Calculated properties

gaseous InH2F / ωB97M-V//r2SCAN+rVV10 (remark: only r2SCAN+rVV10 has a lab check's verdict) / ΔE for 2 monomers → dimer, per dimer: -2.06 eV
gaseous GaF(C2H5)2 / RPBE//r2SCAN+rVV10 (remark: only r2SCAN+rVV10 has a lab check's verdict) / ΔE for 2 monomers → dimer, per dimer: -0.96 eV